Computed values

## MgPt3B [C2]
r²SCAN results
unscreened intraband plasma energy: 2.86 eV
smallest principal Drude plasma energy ħω_p: 2.46 eV
lowest plasmon excitation energy: 17.16 eV
−ε1/ε2 at 633 nm: 0.04
solar-weighted absorptance of an optically thick sample: 42 %
visible light transmittance of a 10 nm film: 23 %

## AgCu4Ca [F-43m, no. 216]
r²SCAN results
unscreened intraband plasma energy: 5.44 eV
lowest plasmon excitation energy: 9.22 eV
−ε1/ε2 at 633 nm: 0.63
solar-weighted absorptance of an optically thick sample: 31 %
visible light transmittance of a 10 nm film: 33 %
mean interband ε″ (800–2500 nm): 38

## Rh2NiTa2 [Cmc2_1, no. 36]
r²SCAN results
unscreened intraband plasma energy: 3.22 eV
smallest principal Drude plasma energy ħω_p: 2.85 eV
lowest plasmon excitation energy: 12.68 eV
solar-weighted absorptance of an optically thick sample: 47 %
visible light transmittance of a 10 nm film: 22 %
hyperbolic window width: 0.00 eV

## CaLaIr [Pnma]
r²SCAN results
unscreened intraband plasma energy: 1.57 eV
smallest principal Drude plasma energy ħω_p: 1.36 eV
lowest plasmon excitation energy: 10.40 eV
solar-weighted absorptance of an optically thick sample: 51 %
visible light transmittance of a 10 nm film: 29 %
hyperbolic window width: 0.00 eV

## Ba2SrAu2 [P4/mbm]
r²SCAN results
unscreened intraband plasma energy: 2.41 eV
smallest principal Drude plasma energy ħω_p: 2.34 eV
lowest plasmon excitation energy: 3.17 eV
width of the transparency window above the plasmon: 0.00 eV
−ε1/ε2 at 633 nm: 0.90
solar-weighted absorptance of an optically thick sample: 37 %

## TiScTe4 [P2/m, no. 10]
r2SCAN+rVV10 results
unscreened intraband plasma energy: 3.36 eV
smallest principal Drude plasma energy ħω_p: 2.66 eV
lowest plasmon excitation energy: 17.16 eV
solar-weighted absorptance of an optically thick sample: 56 %
visible light transmittance of a 10 nm film: 45 %
hyperbolic window width: 0.00 eV

## Zn2Au4Ag3 [C2/m, no. 12]
r²SCAN results
unscreened intraband plasma energy: 7.75 eV
smallest principal Drude plasma energy ħω_p: 7.09 eV
−ε1/ε2 at 633 nm: 3.7
solar-weighted absorptance of an optically thick sample: 16 %
visible light transmittance of a 10 nm film: 47 %
hyperbolic window width: 0.00 eV

## Hf4AlN2S [P-6m2, no. 187]
r²SCAN results
unscreened intraband plasma energy: 4.18 eV
smallest principal Drude plasma energy ħω_p: 2.78 eV
lowest plasmon excitation energy: 19.25 eV
solar-weighted absorptance of an optically thick sample: 42 %
visible light transmittance of a 10 nm film: 24 %
hyperbolic window width: 0.00 eV

## GaCa2SrN [P4/mmm, no. 123]
r2SCAN+rVV10 results
unscreened intraband plasma energy: 2.35 eV
lowest plasmon excitation energy: 6.66 eV
solar-weighted absorptance of an optically thick sample: 64 %
visible light transmittance of a 10 nm film: 56 %
mean interband ε″ (800–2500 nm): 9.2

## CaLaMg [I4mm]
r²SCAN results
unscreened intraband plasma energy: 2.36 eV
smallest principal Drude plasma energy ħω_p: 1.49 eV
lowest plasmon excitation energy: 9.99 eV
−ε1/ε2 at 633 nm: 0.83
solar-weighted absorptance of an optically thick sample: 35 %
visible light transmittance of a 10 nm film: 38 %

## BiPt9Sc2 [P4/mmm, no. 123]
r²SCAN results
unscreened intraband plasma energy: 2.63 eV
smallest principal Drude plasma energy ħω_p: 2.27 eV
lowest plasmon excitation energy: 12.27 eV
solar-weighted absorptance of an optically thick sample: 41 %
visible light transmittance of a 10 nm film: 12 %
hyperbolic window width: 0.00 eV

## MgRhSb [F-43m]
r²SCAN results
unscreened intraband plasma energy: 6.67 eV
lowest plasmon excitation energy: 3.06 eV
width of the transparency window above the plasmon: 0.00 eV
−ε1/ε2 at 633 nm: 0.28
solar-weighted absorptance of an optically thick sample: 33 %
visible light transmittance of a 10 nm film: 43 %

## InPt2Sr [Pmma, no. 51]
r²SCAN results
unscreened intraband plasma energy: 4.84 eV
smallest principal Drude plasma energy ħω_p: 4.21 eV
lowest plasmon excitation energy: 11.87 eV
−ε1/ε2 at 633 nm: 0.49
solar-weighted absorptance of an optically thick sample: 38 %
visible light transmittance of a 10 nm film: 34 %

## Ga5AuCa6 [Cmmm, no. 65]
r²SCAN results
unscreened intraband plasma energy: 5.26 eV
lowest plasmon excitation energy: 11.36 eV
−ε1/ε2 at 633 nm: 0.97
solar-weighted absorptance of an optically thick sample: 29 %
visible light transmittance of a 10 nm film: 40 %
hyperbolic window width: 0.00 eV

## Al4Cu3PdY2 [P-4m2, no. 115]
r²SCAN results
unscreened intraband plasma energy: 5.57 eV
smallest principal Drude plasma energy ħω_p: 4.71 eV
lowest plasmon excitation energy: 14.09 eV
−ε1/ε2 at 633 nm: 1.0
solar-weighted absorptance of an optically thick sample: 33 %
visible light transmittance of a 10 nm film: 46 %

## Ba3Pt3Ga8 [Immm]
r²SCAN results
unscreened intraband plasma energy: 3.34 eV
smallest principal Drude plasma energy ħω_p: 2.94 eV
lowest plasmon excitation energy: 12.17 eV
solar-weighted absorptance of an optically thick sample: 45 %
visible light transmittance of a 10 nm film: 23 %
hyperbolic window width: 0.00 eV

## Al3HfSc4 [P4/mmm, no. 123]
r²SCAN results
unscreened intraband plasma energy: 3.18 eV
smallest principal Drude plasma energy ħω_p: 1.71 eV
lowest plasmon excitation energy: 14.60 eV
−ε1/ε2 at 633 nm: 0.13
solar-weighted absorptance of an optically thick sample: 43 %
visible light transmittance of a 10 nm film: 24 %

## AuRhHf [P4/nmm, no. 129]
r²SCAN results
unscreened intraband plasma energy: 4.40 eV
smallest principal Drude plasma energy ħω_p: 3.47 eV
lowest plasmon excitation energy: 12.03 eV
solar-weighted absorptance of an optically thick sample: 49 %
visible light transmittance of a 10 nm film: 33 %
hyperbolic window width: 0.00 eV

## PtRu2W [P4/mmm, no. 123]
r²SCAN results
unscreened intraband plasma energy: 5.66 eV
smallest principal Drude plasma energy ħω_p: 5.29 eV
−ε1/ε2 at 633 nm: 0.11
solar-weighted absorptance of an optically thick sample: 32 %
visible light transmittance of a 10 nm film: 8 %
hyperbolic window width: 0.00 eV

## TlAu2Cs2 [C2/c, no. 15]
r²SCAN results
unscreened intraband plasma energy: 1.66 eV
smallest principal Drude plasma energy ħω_p: 1.45 eV
lowest plasmon excitation energy: 6.79 eV
solar-weighted absorptance of an optically thick sample: 59 %
visible light transmittance of a 10 nm film: 37 %
hyperbolic window width: 0.00 eV

## CaRh2In [Fm-3m]
r²SCAN results
unscreened intraband plasma energy: 5.01 eV
lowest plasmon excitation energy: 12.17 eV
solar-weighted absorptance of an optically thick sample: 42 %
visible light transmittance of a 10 nm film: 27 %
mean interband ε″ (800–2500 nm): 27

## Nb3TeS [P2_1/m, no. 11]
r²SCAN results
unscreened intraband plasma energy: 2.45 eV
smallest principal Drude plasma energy ħω_p: 1.76 eV
lowest plasmon excitation energy: 20.39 eV
solar-weighted absorptance of an optically thick sample: 48 %
visible light transmittance of a 10 nm film: 22 %
hyperbolic window width: 0.00 eV

## Cu3Te2Se [Imm2, no. 44]
r²SCAN results
unscreened intraband plasma energy: 4.91 eV
smallest principal Drude plasma energy ħω_p: 4.22 eV
lowest plasmon excitation energy: 2.59 eV
width of the transparency window above the plasmon: 0.00 eV
−ε1/ε2 at 633 nm: 3.8
solar-weighted absorptance of an optically thick sample: 28 %

## NiTi2 [I4/mcm, no. 140]
r²SCAN results
unscreened intraband plasma energy: 2.24 eV
smallest principal Drude plasma energy ħω_p: 2.06 eV
lowest plasmon excitation energy: 16.42 eV
−ε1/ε2 at 633 nm: 0.04
solar-weighted absorptance of an optically thick sample: 40 %
visible light transmittance of a 10 nm film: 21 %